First-principles data

Q: What does r2SCAN+rVV10 give for a C atom (bonded to O and 2 C; one of 2 alike) of intact adsorbed acetylacetone (enol) on hydroxylated monoclinic HfO2(-111), with 2.3 terminal OH, 2.3 bridging OH and 2.3 H2O per nm² (coverage 0.76 per nm²) (remark: at best metastable, as a reacted form is lower)?
A: The bond length C-O is 1.26 Å, the shortest bond length C-C is 1.42 Å, the longest bond length C-C is 1.49 Å and the height above the adsorbate-free surface's top heavy atom is 1.3 Å.

Task: estimate the G0W0@ωB97X-D3(BJ)//ωB97X-D3(BJ) result for gaseous SnMe3(NC4H8) (name: trimethyl(pyrrolidino)tin) (remark: not checked against measurements).
Answer: binding energy of occupied level 8 (counted from the highest, with levels of like energy grouped) 14.0 eV, binding energy of occupied level 9 (counted from the highest, with levels of like energy grouped) 14.4 eV, binding energy of occupied level 10 (counted from the highest, with levels of like energy grouped) 14.6 eV, binding energy of occupied level 11 (counted from the highest, with levels of like energy grouped) 16.3 eV, binding energy of occupied level 12 (counted from the highest, with levels of like energy grouped) 18.8 eV and binding energy of occupied level 13 (counted from the highest, with levels of like energy grouped) 18.9 eV

Q: What does HISS give for an O vacancy with added H near the interface of SiO2 on the polar faces of 4H-SiC (model 3) (a-SiO2, 0.8 Å from interface 1 with the Si-terminated (0001) face of 4H-SiC) (remark: one site in one model; its depth differs with its charge; not checked against measurements)?
A: The binding energy (positive if bound) relative to a free H atom (charge 0 before and after) is 1.39 eV and the binding energy (positive if bound) relative to a free H atom (Fermi level at the CBM of 4H-SiC) is 1.72 eV.

Task: estimate the HSE06 on r2SCAN geometries result for an O atom (bonded to 1 Ga and 2 Zn; 2.80 Å from the defect) at interstitial H (charge -1; as H on metal; nearest metals Ga at 1.6 Å, Zn at 2.2 Å, Ga at 2.5 Å, Zn at 2.9 Å and Zn at 3.0 Å) in a-Ga-Zn-O (cation ratio Ga:Zn = 1:1) (remark: such values missed their lab check; a learned potential made the glass; usually not the lowest form at this charge).
Answer: quadrupole coupling C_Q of ¹⁷O 5.33 MHz

Q: What does rev-vdW-DF2 give for SiH4 adsorbed on Si-terminated MnP-type RhSi(011) (axes b < a < c) precovered with 10.1 F per nm² (slab area 1.58 × 10⁻¹⁴ cm² per cell) (remark: the surface itself rearranges; the layer rearranges into a lower form than its reference; an adsorbed state may be short-lived; it may split as it lands; may include a further rebuilding of the surface)?
A: The shortest bond from adsorbate H to surface Rh is 1.89 Å and the longest Si-H bond length within the adsorbate is 1.58 Å.

Task: estimate the RPBE-D3(0) on r2SCAN+rVV10 geometries result for one Se atom on free-standing graphene with a four-atom hole (one C and its three neighbours) (remark: barely checked against measurements; a lower site may be missing).
Answer: binding energy (at its deepest site, against the free atom, positive if bound) 2.89 eV

Q: What does r2SCAN+rVV10 give for the band of the antisymmetric Ga-N stretch of NH bonded to three Ga (2 modes per cell) at the reacting site after the step H2O(g) → OH* + H* (at two bonded surface atoms (bare Ga and bare N)) on clean GaN(10-10) (1.3 nm² cell) (remark: the product may have lower forms; less sure, as it couples to atoms that were held)?
A: The harmonic wavenumber (intensity-weighted mean) is 589 cm-1 and the harmonic wavenumber with D in place of H is 538 cm-1.

Task: estimate the PBEsol on rescaled r2SCAN geometries result for a free-standing wire, 0.45 nm across and running along [100], of titanium silicide (TiSi2) in Cmcm (4-atom TiSi3 repeat unit) (remark: this method missed its lab check on elements' work functions; partly reconstructed from the ideal cut).
Answer: work function 4.06 eV

Task: estimate the HSE06 ΔSCF result for an added Br atom (bonded to 1 Si at 2.23 Å; 1.5 Å into the amorphous SiO2 from the Si0.75Ge0.25/SiO2 interface at the channel's lower face) at a Si dangling bond (backed by two Ge and one O) with added Br (charge 0; 0.6 Å into the amorphous SiO2 from the Si0.75Ge0.25/SiO2 interface at the channel's lower face) in a stack of HfO2/SiO2 on Si0.75Ge0.25(001) strained to Si (remark: atoms' shifts narrowly missed their lab check; one small model of the interface; the alloy is an ordered stand-in).
Answer: core-level Br 3d5/2 binding energy (from the valence band maximum of Si0.75Ge0.25, calibrated to one measured line) 69.16 eV

Task: estimate the LC-ωPBE-D3(BJ)/SMD//B3LYP-D4 result for the cleavage of the Si–Si bond in the Si cluster model Si(SiH3)(OH)2-SiH3 by aqueous OH⁻ (plus 2 explicit H2O, etchant conc. 1 M, proceeding associatively) (remark: this method missed its lab check).
Answer: Gibbs energy barrier at 25 °C (largest rise from the reactants or any minimum reached first) 45.8 kJ/mol and log10 of the Eyring rate per bond in s⁻¹ (25 °C, 1 mol/L of etchant) 4.8

Task: estimate the PBEsol ΔSCF on r2SCAN+rVV10 geometries result for a Ti atom (bonded to 4 N, and to Ge of the surface) of intact adsorbed Ti(NMe2)4 on clean Ge(100)-p(2×2) surface with asymmetric dimers (areal coverage of 0.78 per square nanometer) (remark: its lab check passed, but had no case like this; its calibration, in a metal, may not carry over; less sure, as electrons probably drifted into a level that the hole pulls down; less sure for a transition metal in a compound).
Answer: core-level Ti 2p3/2 binding energy (from the vacuum level of the adsorbate-free surface, calibrated to one measured line) 460.25 eV

Q: What does ωB97M(2) with measured sublimation enthalpies and rev-vdW-DF2's formation energy of the solid give for the reaction Mo(N(CH3)2)4(g) + 2 SiH3CH3(g) → MoSi2(s) + 4 CH3NCH2(g) + 4 H2(g) + 2 CH4(g) (remark: the same calculation in ωB97M-V missed its lab check)?
A: The reaction enthalpy at 298 K is 0.15 eV.

Q: What does r2SCAN+rVV10 give for the reaction O-V(NEtMe)3* → O-V(NEtMe)(NMeCHMe)* + HNEtMe (hydrogen transfer between ligands; following O-H* + V(NEtMe)4 → O-V(NEtMe)3* + HNEtMe; the grafted V is bonded to one O of the surface) on α-cristobalite SiO2(101) surface with a single-silanol density of 4.9 nm⁻² (slab model with a 1.63 nm² lateral cell) (remark: not checked against measurements)?
A: The reaction energy (to the separated products) is 1.76 eV, the reaction energy (to the separated products, at the best site found) is 1.65 eV, the reaction energy (to the adsorbed products, before desorption) is 0.83 eV and the desorption energy of the gaseous product is 0.93 eV.

Task: estimate the TASK on r2SCAN geometries result for Zn2SnO4 (P4122) with 6.25% Hf substitution for Zn (1.5×10²¹ cm⁻³) (ordered neutral dopants, site CN = 6 (O neighbors), undoped-host lattice (r2SCAN), site sym. 2, w/o SOC) (remark: the same calculation in HSE06 missed its lab check; another form is close in energy, and other methods may prefer it).
Answer: Fermi level above the valence band edge 4.555 eV, rise of the absorption edge 1.663 eV, optical effective mass of the electrons 0.662 m_e and unscreened plasma energy 2.54 eV

Task: estimate the r²SCAN result for an In atom (bonded to 5 O; 2.88 Å from the defect) at interstitial H (charge +1; as a hydroxyl; nearest metals In at 2.5 Å, In at 2.7 Å, In at 2.9 Å, In at 3.0 Å and In at 3.1 Å) in amorphous In-Ga oxide (In:Ga = 3:1) (remark: such values missed their lab check, which had only other elements; a learned potential made the glass).
Answer: quadrupole coupling C_Q of ¹¹⁵In 145 MHz and field-gradient asymmetry η 0.31

Q: What does ωB97X-D3(BJ) give for the gas-phase ligand exchange Nb(N(CH3)2)5 + AlH(CH3)2 → NbH(N(CH3)2)4 + Al(N(CH3)2)(CH3)2?
A: The Nb-H distance (new bond in the first product) is 1.74 Å, the Nb-H Mayer bond order (new bond in the first product) is 0.91, the Hirshfeld charge on the Nb in the first product is 0.76 e, the Al-N distance (new bond in the second product) is 1.78 Å, the Al-N Mayer bond order (new bond in the second product) is 1.14 and the Hirshfeld charge on the Al in the second product is 0.57 e.

Task: estimate the rev-vdW-DF2//r2SCAN+rVV10 result for the etch step (*Ge)(*Si)(*SiF)GeF + HF(g) → (*Ge)(*Si)GeF2 + *SiHF (HF breaking the Ge-Si dimer bond) on Si0.5Ge0.5(100)(2×1) with two F per dimer (one on each atom) (reacting Ge (pre-reaction bonds Ge–F 1.75, Ge–Si 2.40/2.47, Ge–Ge 2.44 Å), 2.47 Å bond broken, 1.22 nm² slab cell) (remark: r2SCAN+rVV10 missed its lab check on barriers; one random arrangement of the alloy).
Answer: activation barrier (from the adsorbed state) 1.55 eV, transition-state energy (relative to the separated reactants) 1.04 eV and reverse barrier 1.76 eV

Q: What does rev-vdW-DF2 give for an ordered monolayer of the amine C10H6F17N (R-NH2 → RNH2*, R = 1H,1H,2H,2H-perfluorodecyl) on bare tetragonal SrTiO3(001), SrO-ended (2.2 molecules per nm², 2 per cell)?
A: The number of gauche bonds in the tails is 1 per cell, the mean number of bonds to the surface is 1.5 per molecule, the mean bond length from the molecule's N to the surface's Sr is 2.70 Å and the bond length from the molecule's F to the surface's Sr is 2.72 Å.

Task: estimate the PBEsol at r2SCAN's lattice result for N on O's site next to Si on Y's site in cubic Y2O3 in Ia-3 (charge +2, C1 symmetry, local vibrational mode: the 3rd highest of 5, mainly a stretch of O-Si) (remark: its lab check passed, but had no case like this).
Answer: harmonic wavenumber 761 cm-1

Task: estimate the B3LYP-D4/C-PCM with no outer waters result for the [Ni(NH2OH)(OH)(H2O)4]⁺ cation in water (octahedral, triplet, ligand bound by 1 amine N, protonated at O on N; ligand, in any protonation state: hydroxylamine).
Answer: highest harmonic wavenumber 3828 cm-1

Task: estimate the rev-vdW-DF2 result for CoCp2 adsorbed on Co/Si-terminated CoSi(100) precovered with 6.4 Cl per nm² (slab area 1.56 × 10⁻¹⁴ cm² per cell) (remark: includes a transfer of charge that depends on the cell, and is probably overstated).
Answer: net Bader charge on the adsorbate 0.88 e, work function change on adsorption -2.33 eV and highest harmonic wavenumber of the adsorbate 3171 cm-1

Task: estimate the r²SCAN result for a Ga atom (bonded to 4 O; 3.06 Å from the defect) at an O vacancy holding two H (charge +2; as one H on metal and a hydroxyl; the missing O was bonded to 2 Ga and 1 Zn; nearest metals Ga at 1.8 Å, Ga at 2.1 Å, Zn at 2.5 Å, Ga at 2.9 Å and Ga at 3.1 Å) in a-Ga-Zn-O (cation ratio Ga:Zn = 5:1) (remark: such values missed their lab check; a learned potential made the glass).
Answer: quadrupole coupling C_Q of ⁷¹Ga -8.4 MHz and field-gradient asymmetry η 0.62

Q: What does HSE06-D3(BJ)//r2SCAN+rVV10 give for the ligand transfer F* + SiHCl(CH3)2 → H* + SiFCl(CH3)2, which hands H to a top Al atom (originally bonded to 2 O and 2 F) on (0001) surface of fluorinated α-Al2O3, 10.2 F atoms/nm² (periodic surface cell, 1.37 nm² in area) (remark: r2SCAN+rVV10 missed its lab check on barriers; the starting site has a lower form)?
A: The activation barrier (from the adsorbed state) is 0.73 eV, the transition-state energy (relative to the separated reactants) is 0.18 eV and the reverse barrier (from the adsorbed products) is 0.50 eV.

Q: What does HSE06 give for Al-site W in ordered Ga0.5Al0.5Sb in P-4m2 (atomically ordered alloy, each species in equilibrium with its pure elemental phase) (remark: a hybrid suits this metal reservoir poorly; not checked against measurements)?
A: The formation energy with Fermi level in mid gap is 4.20 eV, the most stable charge with Fermi level in mid gap is 1 e, the formation energy with Fermi level at valence band top (charge +1) is 3.65 eV, the formation energy with Fermi level at valence band top (charge 0) is 4.26 eV and the formation energy with Fermi level at valence band top (charge -1) is 5.29 eV.

Task: estimate the r2SCAN on PBEsol geometries result for randomly placed Pt atoms on Co sites in CoSi2 in Fm-3m (2.9 per 100 lattice sites, or 9% of the Co sites).
Answer: density of states at the Fermi level 0.28 states/(eV atom)

Q: What does HISS give for a complex of a C antisite on the Si site and F in an interstitial position in 4H-SiC in P63mc (Si_h site, net magnetic moment 1 μB at q = 0 and 0 μB at q = -1, not the lowest-energy form but a metastable one at q = -1) (remark: one charge is never the lowest (negative U); the pair isn't bound at some charges; such values missed their lab check)?
A: The vertical photoionization energy (electron release from charge -1) is 1.40 eV and the vertical emission energy if radiative (hole capture at charge -1) is 2.28 eV.

Q: What does r2SCAN+rVV10 give for the etch step HBr(g) → Br (on 2 Ga) + H (on 1 O) (HBr splitting its H-Br bond, starting over Ga and O) on bare β-Ga2O3(010) (1.37 nm² cell) (remark: the surface is metastable, as it has a lower form)?
A: The highest occupied level of the slab (before the step, relative to vacuum) is -6.44 eV, the lowest unoccupied level of the slab (before the step, relative to vacuum) is -4.57 eV and the change in the cell's outward dipole (with the products adsorbed, from the surface before the step) is 0.14 e Å.

Task: estimate the HSE06 result for interstitial Pd in Al8SbAs7 in F-43m (an ordered alloy).
Answer: distance from the Pd atom to its nearest neighbour, As (charge +1) 2.51 Å and distance from the Pd atom to its nearest neighbour, As (charge 0) 2.56 Å

Q: What does RPBE//rev-vdW-DF2 give for SiCH3 on IrSi(011) (axes b < a < c), Si termination, precovered with 12.7 Si per nm² (slab area 1.57 × 10⁻¹⁴ cm² per cell) (remark: the same calculation in rev-vdW-DF2 missed its lab check on clean surfaces; the surface itself rearranges)?
A: The formation energy (against CH4(g), SiH4(g) and H2(g)) is 0.20 eV and the change in adsorption energy from the clean surface (positive if weaker) is 0.64 eV.

Q: What does transition-state theory on RPBE with PBEsol's prefactor give for a single Cu adatom at a B step (with a triangular microfacet) of Ti(0001) (remark: the same calculation in r2SCAN+rVV10 missed its lab check on barriers; only a scale, as the barrier is under 3 kT)?
A: The rate per path of hopping on the terrace (25 °C) is 3.5e+11 s⁻¹, the rate per path of hopping on the terrace (100 °C) is 4.8e+11 s⁻¹, the rate per path of hopping on the terrace (250 °C) is 6.9e+11 s⁻¹ and the rate per path of hopping on the terrace (400 °C) is 8.5e+11 s⁻¹.

Task: estimate the HSE06 (relaxed in HSE06) result for F occupying the oxygen site in amorphous 1:3:6 In-Ga-Zn oxide (on a host O site, original nearest neighbours Ga (1.82 Å), Ga (1.83 Å) and Zn (1.98 Å)) (remark: a learned potential made the glass; not checked against measurements; one site in one model).
Answer: Fermi level, counted upwards from the conduction band minimum, at which the ion takes two electrons and parts into a neutral O vacancy and a distant ion (charge +1) -0.05 eV

Q: What does r2SCAN + T-matrix and Boltzmann transport give for Al-site Ta in 2H-AlN (charge state +1, 1 unpaired electron, free-carrier scattering neglected, defect concentration 1×10²⁰ cm⁻³, directionally averaged) (remark: this method missed its lab check on dopants that give free carriers; the defect's scattering is probably a little low; leaves out scattering by the defect's spin or reorientation; the force constants are rough)?
A: The lattice thermal conductivity at 200 K is 125 W/(m K), the lattice thermal conductivity at 400 K is 86.3 W/(m K) and the lattice thermal conductivity at 600 K is 65.4 W/(m K).